[transition-state theory on rev-vdW-DF2//r²SCAN+rVV10] OH-terminated amorphous SiO2 (4.1 OH nm⁻²), tricarbonyl(trimethylenemethane)ruthenium adsorbed on a full inhibitor layer of methanesulfonic acid (bound by MeSO3H + OH* → CH3SO3* + H2O; 3.4 per nm²), less one molecule per cell,, 1.45 nm² cell, gas at 10 Pa (remark: not checked against measurements; one patch of a glass that a learned potential made; the slab has a lower form; with estimated vibrations): log10 of the equilibrium fractional coverage by the intact molecule at 250 °C, ignoring reactions = -7.2